Simulation summary

Within DFT-r2SCAN, the Ti-Co-Pt compound Ti2Co3Pt3 (space group Pmmm, No. 47) is found to have an E_f of -0.63 eV atom⁻¹.

Within r2SCAN shifted to the HSE06 gap, Cs2RaNb2O7 (space group C2/m) is found to have an index of refraction at 589 nm approximately perpendicular to the bc-plane of 2.03, a refractive index at 589 nm for light polarized along b of 2.10 and a n(589 nm) at 9° from c of 2.16.

NpSe4Cl6 (space group P-1, No. 2) was studied in r2SCAN+rVV10, where its shortest Se–Se distance equals 2.31 Å and its closest Np–Cl contact distance equals 2.55 Å.

Within r2SCAN+rVV10, Ba3CmSe7 (space group Imm2, No. 44) is found to have a mean Bader effective charge QB of Ba of 1.44 e, a Bader partial charge averaged over Cm sites of 1.77 e and a mean Bader effective charge QB of Se of -0.87 e.

Na2BaS2 (sodium barium sulfide) (space group P-3m1, No. 164) was studied in r2SCAN+rVV10, where its mean Bader effective charge QB of Na equals 0.83 e, its mean Bader effective charge QB of Ba equals 1.45 e and its mean Bader effective charge QB of S equals -1.55 e.

the Mo-Rh-Ir compound Mo4Rh2Ir3 (space group C2/m, No. 12) was studied in DFT-r2SCAN, where its intraband plasma frequency equals 4.95 eV, its Fermi velocity vF (rms) equals 4.33 ×10⁵ m/s, its electrical resistivity times electron MFP equals 9.55 ×10⁻¹⁶ Ω m², its minimum plasma frequency equals 4.26 eV, its largest intraband plasma frequency equals 5.35 eV and its ρ0λ along the best axis equals 8.20 ×10⁻¹⁶ Ω m².

MgNi4As2 (magnesium nickel arsenide) (space group P42/mnm, No. 136) was studied in DFT-r2SCAN, where its incompressibility equals 150 GPa.

Within DFT-r2SCAN, the Zr-Co-Sn compound Zr2Co3Sn (space group P63/mmc, No. 194) is found to have a magnitude of ms(Co) with SOC of 1.77 μB.